DFT results

Mn2Co2Ni2Au2N in Fmmm, no. 69; r²SCAN (remark: doubtful: it includes the strain energy of another functional's geometry); mixing energy relative to Mn2Ni4Au2N and Mn2Co4Au2N in the I4/mmm structure: 4.287 meV/atom